Formula	Space group	Theory	Remark	Static εr
Ba₄AsTe₂I	I4/mmm	r²SCAN	doubtful	15.5